Calculated properties

monoclinic (P21/c) HfO2 with Co on 9.38% of the cation sites and compensating vacancies on 4.69% of the O sites, stress-free, one quasi-random Hf29Co3O61 cell / HSE06 on r2SCAN+rVV10 geometries (remark: not checked against measurements) / total energy difference with respect to the polar Pca2_1 polymorph: -62.0 meV per formula unit
nonpolar Pbcn phase of HfO₂ with 3.12% of the cations replaced by Y, 3.12% by Gd and 1.56% of the O atoms removed for charge neutrality, zero stress, one Hf₃₀YGdO₆₃ special quasirandom structure (SQS) / DFT (PBEsol) (remark: not checked against measurements) / total energy difference with respect to the polar Pca2_1 polymorph: 83.9 meV per formula unit